Simulation summary

When LuCrRh6 [P4/mmm] is calculated with hybrid DFT (HSE06), the bulk modulus B0 is 231 GPa.
We ran SevenNet-0 (machine-learned potential) on Al5N3As2 [C2, monoclinic] and found that its VRH shear modulus G is 44.41 GPa, its E_Hill is 117.6 GPa, its Hill-averaged Poisson ratio is 0.324, its empirical Vickers hardness estimate is 6.706 GPa, its vL (polycrystal) is 6.758 km s⁻¹ and its polycrystalline shear wave velocity is 3.448 km s⁻¹.